{"formula": "Al2B5N4As3", "sg": "R3m", "xc": "r²SCAN+rVV10", "formation energy per atom [eV per atom]": -0.3}
{"formula": "SrFeAlSe4", "sg": "P4/nbm", "xc": "PBEsol", "net magnetization [μB per atom]": 0.7}
{"formula": "Ca5Pb4Al", "sg": "P4/mmm", "case": "under an applied pressure of 0.5 GPa", "xc": "r²SCAN", "average DOS within approximately ±0.2 eV of the Fermi level [states/eV per atom]": 0.359}
{"formula": "HfZrPtS6", "sg": "P3m1", "xc": "HSE06+D3(BJ)", "computed energy gap [eV]": 1.2}
{"formula": "ScHf3C2S2", "sg": "P3m1", "xc": "mBEEF", "average DOS within approximately ±0.2 eV of the Fermi level [states/eV per atom]": 0.311}
{"formula": "AgSbTe2", "sg": "Amm2", "case": "on the lattice of AuSbTe2", "xc": "HSE06", "average DOS within approximately ±0.2 eV of the Fermi level [states/eV per atom]": 0.268, "Fermi velocity averaged over the Fermi surface [10⁵ m/s]": 6.842}
{"formula": "B1 InAs", "case": "same cell size and shape as InP", "xc": "r²SCAN", "average DOS within approximately ±0.2 eV of the Fermi level [states/eV per atom]": 0.472, "Fermi velocity averaged over the Fermi surface [10⁵ m/s]": 8.505, "Hill shear modulus [GPa]": 42.39, "aggregate Young's modulus Y (VRH) [GPa]": 113.2, "elastic modulus C11 [GPa]": 232.4, "elastic modulus C12 [GPa]": 55.74, "experiment": "unstrained InAs (F-43m): shear modulus = 28 GPa, Young's modulus = 74 GPa"}
{"formula": "FeIr2Ga3", "sg": "P4/mmm", "xc": "PET-OMat-S (machine-learned potential)", "elastic modulus C44 [GPa]": 79.26, "Poisson's ratio from the Hill-averaged bulk and shear moduli": 0.308, "v_L (polycrystal) [km s⁻¹]": 4.810, "polycrystalline shear wave velocity [km s⁻¹]": 2.533, "Debye temperature Θ_D from the average sound velocity [K]": 354.1}